Calculated properties

At the r2SCAN+SOC level, a (110)-oriented surface of PtCu2Al (#216) (slab thickness = 6.3 Å) (remark: doubtful) shows a near-Fermi-level density of states (DOS, window half-width ≈ 0.2 eV) of 0.425 states/eV per atom.